Formula  Space group  System  Method  Remark  Result
SiC (carborundum)  P6_3mc  primary C recoil, 4H polytype, PKA on one of the inequivalent sites with 4 Si nearest neighbors, 192-atom supercell at 0 K, recoil along [0.01 0.04 -0.05 1], 69° from the direction to a bonded neighbor, impact parameter 0.1 Å with the Si atom 3.1 Å ahead  r2SCAN molecular dynamics  -  greatest kinetic energy of any other atom (after a recoil of 11.9 eV) 1.3 eV; greatest kinetic energy of any other atom (after a recoil of 14.3 eV) 2.0 eV; greatest kinetic energy of any other atom (after a recoil of 17.2 eV) 2.5 eV; greatest kinetic energy of any other atom (after a recoil of 20.6 eV) 4.3 eV; greatest kinetic energy of any other atom (after a recoil of 24.8 eV) 7.1 eV; greatest kinetic energy of any other atom (after a recoil of 29.7 eV) 10.4 eV
F on O's site in amorphous InGaZnO4 (cooled at 3 K/ps)  -  at an O site originally bonded to Ga at 1.85 Å, Zn at 2.03 Å, Zn at 2.07 Å, Zn at 2.09 Å  HISS  a learned potential made the glass; not checked against measurements; one site in one model  Fermi level, counted upwards from the conduction band minimum, at which the ion takes two electrons and parts into a neutral O vacancy and a distant ion (charge +1) 0.58 eV
non-crystalline SiO2 with free OH at an areal density of 1.4 nm⁻²  -  etch step (*O)2Si(OH)2 + H2O(g) → (*O)Si(OH)3 + *OH (H2O breaking the Si-O back bond, with a neighbouring group of the surface as the proton's relay; once the site has reacted with 1 H2O), at the Si atom initially coordinated to four O atoms at 1.61, 1.63, 1.63 and 1.64 Å, breaking the 1.63 Å bond, 1.45 nm² supercell  HSE06-D3(BJ)//r2SCAN+rVV10 with a ωB97M-V cluster correction  not checked against measurements; one patch of a glass that a learned potential made; one site of one small amorphous model; other bonds change too; the surface is metastable, as it has a lower form  reaction energy (from the separated reactants to the product) 0.46 eV
Al (aluminium)  Fm-3m  Nb solute substituting for Al at the edge dislocation with Burgers vector 1/2⟨110⟩, b = 1/2⟨110⟩, ξ ∥ ⟨112⟩, (111) glide plane, defect repeated periodically every 9.8 Å along the line  PBEsol  -  distance from Nb to its nearest atom (in the bulk) 2.81 Å; Löwdin charge of Nb (in the bulk) 0.12 e
CC(O)CHC(O)O adsorbed on the Pt(111) surface  -  -  r2SCAN+rVV10//rev-vdW-DF2  the same calculation in rev-vdW-DF2 missed its lab check  formation energy (against CH4(g), H2O(g) and H2(g)) 7.32 eV
amorphous multicomponent oxide with In, Ga and Zn cations in a mole ratio of 3:2:1  -  O atom (bonded to 3 In at 2.01 to 2.11 Å), undefected host, quenched structure no. 4  LAK on r2SCAN geometries  such values missed their lab check; a learned potential made the glass  quadrupole coupling C_Q of ¹⁷O 4.09 MHz
the gas-phase ligand exchange Rh(acac)(cod) + SiH2I2 → Rh(cod)I + SiH2IOC(CH3)(CHC(CH3)(O))  -  acac: acetylacetonate, cod: 1,5-cyclooctadiene  transition-state theory with Eckart tunneling on r2SCAN-D4//ωB97X-D3(BJ)  not checked against measurements  log10 of the rate constant in cm³ molecule⁻¹ s⁻¹ (100 °C, high-pressure limit) -24.6; log10 of the rate constant in cm³ molecule⁻¹ s⁻¹ (200 °C, high-pressure limit) -22.9; log10 of the rate constant in cm³ molecule⁻¹ s⁻¹ (300 °C, high-pressure limit) -21.9; log10 of the rate constant in cm³ molecule⁻¹ s⁻¹ (400 °C, high-pressure limit) -21.1
bare Co(0001)  -  ordered monolayer of the alkyne C20H38 (R-C≡CH → RCC* + ½ H2, R = octadecyl)  r2SCAN+rVV10 on rev-vdW-DF2 geometries  not checked against measurements; a small difference, which magnifies errors  reaction energy per added molecule (on going from 3.81 to 4.76 per nm², negative if favourable) -3.3 eV; reaction energy per added molecule (on going from 4.76 to 5.44 per nm², negative if favourable) -2.2 eV
ligand redistribution NiCl2(g) + Zn(C2H5)2(g) → Ni(C2H5)Cl(g) + Zn(C2H5)Cl(g)  -  -  ωB97X-D3(BJ)  -  reaction entropy at 298 K and 1 bar -8.1 J/(mol K); zero-point contribution to the reaction enthalpy 1.1 kJ/mol
the reaction NiI2* → NiI* + I* on Al-terminated Ni2Al3(10-11)  -  -  r2SCAN+rVV10//rev-vdW-DF2  this method puts whole depositions too far uphill  reaction energy (each species adsorbed separately) 0.02 eV
monoclinic zirconium(IV) oxide  -  carbon atom occupying an oxygen lattice site neighboring a chlorine atom occupying an oxygen lattice site (C(O)–Cl(O)), charge -2, spin 1/2, on the O site with 4 Zr at a mean 2.21 Å and the O site with 3 Zr at a mean 2.09 Å, about C1 symmetry, nucleus: Zr with 7 O at 2.02 to 2.31 Å, 3.27 Å from the atom with the most spin  HSE06  -  net spin on the atom (in its Voronoi cell) 0.020 electrons; net s spin on the atom (in its PAW sphere) 0.001 electrons; net d spin on the atom (in its PAW sphere) 0.013 electrons
AlN(10-10) (clean surface)  -  surface Al atom (bonded to 3 N, and to Cl of the adsorbate; 0.1 Å below the adsorbate-free surface's top heavy atom; one of 2 alike) beside intact adsorbed Si2Cl6, areal coverage of 1.08 per square nanometer  HSE06 ΔSCF on r2SCAN+rVV10 geometries  its lab check passed, but had no case like this; at best metastable, as a reacted form is lower  core-level Al 2p3/2 binding-energy shift (relative to the substrate's own line) 0.77 eV
alpha-Al2O3  R-3c  Mg on Al's site next to interstitial Cu, charge +1, spin 1/2, about C1 symmetry, nucleus: O with 3 Al at 1.86 to 2.04 Å, 1 Cu at 1.95 Å and 1 Mg at 2.08 Å, 1.95 Å from the atom with the most spin  DD-PBE0 on HSE06 geometries  -  isotropic ¹⁷O hyperfine coupling a -32.8 MHz; axial ¹⁷O hyperfine coupling b (A∥ = a + 2b) -12.6 MHz; quadrupole coupling eQVzz/h of ¹⁷O -1.66 MHz; net spin on the atom (in its Voronoi cell) 0.063 electrons
the gas-phase ligand exchange MoO2(acac)2 + Al(CH3)3 → MoO2(acac)(CH3) + Al(acac)(CH3)2  -  acac: acetylacetonate  r2SCAN-D4//ωB97X-D3(BJ)  not checked against measurements  activation enthalpy at 298 K (from separated reactants, singlet path) -18.5 kJ/mol
an extra Br atom in amorphous Ru50Ta50  -  mean over cells, without zero-point energy  PBEsol on rescaled r2SCAN geometries  not checked against measurements; a site's energy may be too low, if the glass itself settled; a most stable site has a host atom moved to another place, and a lower one may have been missed; the chain of hops may not join up in DFT; for H in metallic glasses such barriers are mostly above the measured ones; a learned potential made the glass  activation energy of diffusion 2.47 eV
transfer of one hydrogen atom from H2O2* to the surface, leaving OOH*, on Rh(111) initially covered with 1.9 EtCp groups/nm²  -  periodic surface cell of 1.57 square nanometres  RPBE//rev-vdW-DF2  a reactant or product has no intact minimum; the clean surface's cell may differ in width; the clean surface's value is doubtful  energy of the transition state less that on the clean surface, both relative to the gas -0.17 eV
As3≡Ga• dangling bond near the HfO2/GaAs(110) interface  -  1.0 Å into the GaAs from interface 1, the upper (110) face of GaAs against HfO2, total charge +1, reaction: Ga-H → bare Ga + H in a nearby bond  r2SCAN + transition-state theory with a kT/h prefactor  one path at one site in one model; the bonds that change differ from those named; not checked against measurements  log10 of the zero-point-corrected reverse rate per second (at 125 °C) 10.1; log10 of the zero-point-corrected reverse rate per second (at 400 °C) 11.5
bare In0.5Ga0.5As(110)  -  etch step *GaBr + HBr(g) → *GaBr-Br + H (on 1 As), where Br is shared with Ga (HBr splitting its H-Br bond; once the site has reacted with 1 HBr), 1.46 nm² cell  r2SCAN+rVV10  the alloy is an ordered stand-in; the molecule first splits at other atoms; the saddle covers only a later part of the step; charges from the smooth valence density  Bader charge of the reacting Ga atom at the transition state 0.98 e; Bader charge of the reacting As atom at the transition state -0.28 e; Bader charge of the reacting Br atom at the transition state -0.59 e; Bader charge of the reacting H atom at the transition state -0.19 e
TiN(111) with a complete NH monolayer at the would-be N positions  -  Al atom (bonded to 3 Cl, and to N of the surface) of intact adsorbed AlCl3, areal coverage of 1.08 per square nanometer  r2SCAN ΔSCF on r2SCAN+rVV10 geometries  its lab check passed, but had no case like this; an idealized termination; its calibration, in a metal, may not carry over; a bond of the surface opens  core-level Al 2p3/2 binding energy (from the Fermi level, calibrated to one measured line) 74.58 eV
amorphous GaZnO_x (Ga/Zn = 2/1)  -  O atom (bonded to 3 Ga; to 2 Ga and 2 Zn without the defect; 1.74 Å from the defect) at an O vacancy (charge +2; the missing O was bonded to 3 Ga; nearest metals Ga at 2.0 Å, Ga at 2.5 Å, Ga at 3.1 Å, Ga at 3.5 Å and Ga at 3.5 Å)  r2SCAN  such values missed their lab check; a learned potential made the glass  quadrupole coupling C_Q of ¹⁷O 5.17 MHz; field-gradient asymmetry η 0.67
Pt2Al3  P-3m1  -  r2SCAN  not checked against measurements  bulk ballistic conductance per area at 300 K (along [10-10]) 0.483 ×10¹⁵ S/m²
interstitial H near the interface of amorphous Al2O3 on ZnO(11-20)  -  0.8 Å into the ZnO from interface 1, bonded to 1 O at charge +1, bonded to 2 Zn at charge -1, Fermi level at the VBM of ZnO, against H2 molecules  HSE06  one site in one model; not converged with the cell's size; its depth differs with its charge; not checked against measurements  formation energy (charge +1) -2.34 eV
reactant complex of the gas-phase reaction MoH2Cp2 + Si(OH)3(Si(OH)3) → MoH(Si(OH)3)Cp2 + SiH(OH)3  -  singlet; second reactant: a molecular model of an oxygen vacancy, which is an Si-Si bond; surface modeled: silica  PBE0-D3(BJ)//ωB97X-D3(BJ)  not checked against measurements  enthalpy at 298 K relative to the separated reactants -57.6 kJ/mol
single Ta adatom on 3%-biaxially-tensile-strained graphene  -  -  transition-state theory on PBEsol with r2SCAN+rVV10's prefactor  the same calculation in r2SCAN+rVV10 missed its lab check on barriers; a closer site of lower spin may have been missed; assumes that the spin changes freely along the path  rate per path of hopping in the easiest direction (25 °C) 0.0022 s⁻¹; rate per path of hopping in the easiest direction (100 °C) 2.5 s⁻¹; rate per path of hopping in the easiest direction (250 °C) 7500 s⁻¹; rate per path of hopping in the easiest direction (400 °C) 640000 s⁻¹
clean Si(111) 2×2 adatom reconstruction  -  gain peak (mostly the symmetric Sn-H stretch of SnH3 bonded to Si) in the infrared difference spectrum (after less before, reacting groups only, field normal to the surface, 20 cm-1 line width) of the step SnH4(g) → SnH3* + H* (at an adatom and the nearest rest atom (bare Si and bare Si)), slab model with a cell area of 1.5 nm²  r2SCAN+rVV10  not checked against measurements; the product may have lower forms  infrared intensity gained (per cell, as that of one line of the same height) 41 km/mol
NiSi2 (nickel disilicide)  Fm-3m  vacancy-mediated silver diffusion, Si-substitutional, in a pair with V_Si, rich limits at Δμ_i = 0 or zero vacancy formation energy, whichever is reached first, without other compounds  optB86b-vdW on r2SCAN geometries  the same calculation in r2SCAN missed its lab check; an upper bound; diffusion in real samples may be far faster  activation energy of diffusion with equilibrium vacancies (Ni-rich) 1.45 eV; activation energy of diffusion with equilibrium vacancies (Si-rich) 1.94 eV
reaction 5 Ni(Me-amd)2(g) + 7/2 Al(CH3)3(g) → Ni5Al3(s) + 1/2 Al(Me-amd)(CH3)2(g) + 19/2 CH3CHNCH3(g) + 19/2 HCN(g) + 19/2 CH4(g)  -  Me-amd: N,N'-dimethylacetamidinate  r2SCAN+rVV10//rev-vdW-DF2  this method missed its lab check, putting depositions too far uphill  electronic reaction energy 3.30 eV; reaction free energy with each gas at 1 bar (200 °C) -11.56 eV; reaction free energy with each gas at 1 bar (300 °C) -14.35 eV; reaction free energy with each gas at 1 bar (400 °C) -17.10 eV
amorphous multicomponent oxide with In, Ga and Zn cations in a mole ratio of 1:3:6  -  Ga atom (bonded to 4 O; 3.38 Å from the defect) at interstitial H (charge -1; as H on metal; nearest metals Zn at 1.6 Å, In at 2.2 Å, Zn at 2.6 Å, Ga at 2.7 Å and Ga at 3.1 Å)  r2SCAN  such values missed their lab check; a learned potential made the glass; usually not the lowest form at this charge; includes a lasting rearrangement of the glass; the sign means little, as η is near 1  quadrupole coupling C_Q of ⁷¹Ga -14.3 MHz; field-gradient asymmetry η 0.95
the gas-phase protolysis RhCp(CO)2 + CH3SH → Rh(CH3S)(CO)2 + CpH  -  -  PBE0-D3(BJ)//ωB97X-D3(BJ)  the same calculation in ωB97M-V missed its lab check on transition metals' reaction enthalpies  reaction enthalpy at 298 K 99.6 kJ/mol
GaF3(01-12) at its sixfold site  -  ligand transfer F* + SiCl2(CH3)2 → Cl* + SiFCl(CH3)2, which hands Cl to a top Ga atom (originally bonded to 6 F), 2.01 nm² cell  rev-vdW-DF2//r2SCAN+rVV10  not checked against measurements  adsorption energy before reaction (negative if bound) -0.90 eV; reaction energy (from the separated reactants to the separated products) -0.66 eV; reaction energy (from the separated reactants to the adsorbed products, before desorption) -1.66 eV; desorption energy of the gaseous product 1.00 eV
monoclinic HfO2(010) between TiN(001) electrodes  -  added Si atom (bonded to 4 O at 1.61 to 1.68 Å; 3.1 Å into the monoclinic HfO2(010) from the electrode's outer plane) at Si on Hf's site (3.1 Å into the monoclinic HfO2(010) from the electrode's outer plane) in a stack  LAK ΔSCF on r2SCAN geometries  atoms' shifts narrowly missed their lab check; one small model of the interface; the stack has a lower, rebuilt form; includes a wider rearrangement of the stack; the oxide's binding energies are probably too high  core-level Si 2p binding energy (from the Fermi level, calibrated to one measured line) 103.92 eV
slab model of the orthorhombic Pca21 Hf0.5Zr0.5O2 (011) surface (free-standing, 8 cation layers)  -  P along c, Hf and Zr ordered on alternate planes, 3 NH substituted for as many O per 37 Å² on each face  r2SCAN+rVV10  not checked against measurements; it may have no barrier to the lower form; only metastable  change from the bulk in the spacing between cation layers 4 and 5 (counted from the polarization's positive face) -0.4 %; change from the bulk in the spacing between cation layers 5 and 6 (counted from the polarization's positive face) -3.1 %; change from the bulk in the spacing between cation layers 6 and 7 (counted from the polarization's positive face) 6.6 %